Computed values

Formula, System, Theory, Remark, Result
"(Ca, Ta):ZrO2, antipolar orthorhombic Pbca, Ca/(all cations) = 3.12%, Ta/(all cations) = 6.25%", "zero stress, one Zr29Ta2CaO64 special quasirandom structure (SQS)", HSE06 on r2SCAN+rVV10 geometries, not checked against measurements, total energy relative to the ferroelectric orthorhombic phase (Pca21) -7.8 meV per formula unit
clean TiO2 anatase (101), "etch step CH2F2(g) → CH2F (on 1 O and 1 Ti) + F (on 1 Ti) (CH2F2 breaking its C-F bond), supercell cross-section 1.16 nm²", r2SCAN+rVV10, not checked against measurements, "ΔE‡ relative to the adsorbed reactants 1.29 eV; ΔETS vs. isolated reactants 0.70 eV; Ea,rev 2.09 eV; effective barrier (largest energy rise from an earlier to a later state along the pathway) 1.29 eV"
"tetragonal (P42/nmc) ZrO2 with Al on 6.25% of the cation sites, Ga on 6.25% of the cation sites and compensating vacancies on 3.12% of the O sites", "stress-free, one quasi-random Zr28Al2Ga2O62 cell", r2SCAN+rVV10, "this method missed its lab check; the tetragonal cell is distorted, and is tetragonal only on average", "average clamped static dielectric constant 29.0; lowest principal low-frequency permittivity at constant strain, electronic plus ionic 20.7; intermediate principal value of the clamped static dielectric tensor 30.0; maximum principal static dielectric constant, strain-clamped 36.1"
Si28B6P4O75 model of BPSG with three B and two P for every 14 Si, "reaction P-O + H2O → P-OH + H-O of one molecule with one P-O bond, prior to reaction, with the molecule alongside one representative 1.57 Å bond between the attacked P, bound to 4 O, and the leaving O, bridging 1 P and 1 Si at 127°", r2SCAN+rVV10, the glass is a bond-switching model; other bonds change too, q_Bader(attacked P) 3.79 e; Bader charge of the leaving oxygen -1.60 e; Bader effective charge of the O atom originating from the molecule -1.41 e; q_Bader(transferred H) 0.69 e